DFT results

Substitutional Sn on the Si site at the 30° Shockley partial dislocation in cubic Si [No. 227] (Burgers vector 1/6⟨112⟩, line along ⟨110⟩, glide plane (111), core structure: glide set, with its core atoms paired along the line, one defect per 15.4 Å of line) was studied in DFT (r2SCAN), where its dNN(Sn) at the dislocation core, q = 0 equals 2.52 angstrom, its Loewdin partial charge of the tin atom at the dislocation core, for overall defect charge 0 equals 0.17 e, its separation between the most favourable binding site and the centre of the dislocation core in charge state 0 equals 3.3 angstrom and its excess Voronoi volume, in the undecorated dislocation core, of the lowest-energy site for defect charge 0 equals 5.3 %.
Within DFT (r2SCAN), Sn_Si at a 90° Si-core Shockley partial on the (0001) basal plane of hexagonal SiC [No. 186] (4H polytype, Burgers vector 1/3⟨1-100⟩, line along ⟨11-20⟩, glide plane (0001), core structure: glide set, with the double-period reconstruction, one defect per 12.3 Å of line) is found to have a nearest-neighbor distance of Sn in bulk, q = 0 of 2.09 angstrom, a q_Löwdin(Sn), bulk, defect charge 0 of 1.09 e and a relaxation volume Ω_rel in the bulk for charge state 0 of 9.6 Å³.
Within DFT (PBEsol), substitutional Sn on the Ta site at the 1/2⟨111⟩ edge dislocation in cubic Ta [No. 229] (b = 1/2⟨111⟩, ξ ∥ ⟨112⟩, (110) glide plane, defect repeated periodically every 8.0 Å along the line) is found to have a nearest-neighbor distance of Sn in the bulk of 2.92 angstrom and a q_Löwdin(Sn), bulk of -0.33 e.
Within DFT (r2SCAN), Sn_i in amorphous Al₂O₃ (charge +4 e, most stable site in each amorphous cell, cell-averaged) (remark: this method missed its lab check; a learned potential made the glass) is found to have a distance between Sn and the closest atom of 1.97 angstrom.
Within DFT (r2SCAN), Sn on As's site at the antiphase boundary on (110) in AlAs [F-43m] (after sliding sideways from the ideal structure, charge -1) is found to have a nearest-neighbor distance of Sn on the site nearest the fault plane of 2.59 angstrom and a nearest-neighbor distance of Sn far from the fault of 2.554 angstrom.
an extra Sn atom in FSG dielectric (SiOF) (7% F) (charge +2 e, most stable site in each amorphous cell, cell-averaged) was studied in DFT (r2SCAN) (remark: this method missed its lab check; the glass is a bond-switching model), where its distance between Sn and the closest atom equals 2.33 angstrom.
Within DFT (r2SCAN), one excess Sn atom in hydrogenated a-SiN at 20 at.% H (charge +4 e, most stable site in each amorphous cell, cell-averaged) (remark: this method missed its lab check; the glass is a bond-switching model; the guest binds to a flaw of the glass in some cells) is found to have a distance between Sn and the closest atom of 2.14 angstrom.
Within DFT (r2SCAN), Sn substituting for Ga at a c-type threading screw dislocation (TSD) in hexagonal gallium nitride GaN [No. 186] (screw dislocation, b = [0001], line parallel to b, lowest-energy core configuration found, 1 defect per 10.4 Å of dislocation length) is found to have a dNN(Sn) at the dislocation core, q = +1 of 2.08 angstrom, a Loewdin partial charge of the tin atom at the dislocation core, for overall defect charge +1 of 1.34 e, a separation between the most favourable binding site and the centre of the dislocation core in charge state +1 of 2.3 angstrom and an excess Voronoi volume, in the undecorated dislocation core, of the lowest-energy site for defect charge +1 of 4.3 %.
Sn on W's site at the 1/2⟨111⟩ 71° mixed dislocation in W [Im-3m] (Burgers vector 1/2⟨111⟩, line along ⟨111⟩, glide plane (110), one defect per 8.2 Å of line) was studied in DFT (PBEsol), where its nearest-neighbor distance of Sn in the bulk equals 2.79 angstrom and its q_Löwdin(Sn), bulk equals -0.28 e.
Within DFT (r2SCAN), an extra Sn atom in organosilicate glass (SiCOH), CH₂ bridge fraction 25% (charge +2 e, most stable site in each amorphous cell, cell-averaged) (remark: this method missed its lab check; the glass is a bond-switching model) is found to have a distance between Sn and the closest atom of 2.40 angstrom.